Computed values

- CrB-type NbB: DFT-r2SCAN magnetization M 0.00 μB per atom
- ordered Mg0.5Zn0.5Se0.5S0.5 in P3m1, Li atom occupying a Mg lattice site (LiMg): the study of a defect (r²SCAN, against HSE06's band edges, with one trapped carrier's self-interaction removed) dopant formation energy at mid-gap -0.11 eV
- lead telluride (Pb5Te7) in C2/m, (203) surface plane: r²SCAN+rVV10 (remark: perhaps lowered by a distortion) surface energy per unit area 0.20 J m-2
- Ca3UO6 in R-3: DFT-r2SCAN bulk modulus 103 GPa